Computed values

formula  symmetry  case  functional  remark  result
tetragonal CuAl2  I4/mcm  isolated 0.99 nm thick (110) slab, atomic layers: 9, termination: Al on both faces, as-cut spacing to next Al layer: 1.35 Å, adsorbate: ordered O on top face, coverage: 4.9 atoms/nm²  RPBE on rescaled r2SCAN geometries  not checked against measurements  adsorption energy per O atom (against ½ O2, negative if bound, without zero-point energy) -3.80 eV
SiO_ads on ruthenium (10-15)  -  -  RPBE//rev-vdW-DF2  the same calculation in rev-vdW-DF2 missed its lab check on binding energies  harmonic free energy of adsorption at 10 Pa (200 °C) -2.25 eV; harmonic free energy of adsorption at 10 Pa (300 °C) -2.00 eV; harmonic free energy of adsorption at 10 Pa (400 °C) -1.75 eV